First-principles data

When a (110)-oriented surface of Zn2SnO4 in Cmmm (outermost layer Zn, subsurface O) is calculated with r2SCAN, the shift of the outer Zn atoms toward the vacuum, relative to the slab midplane is -0.37 Å.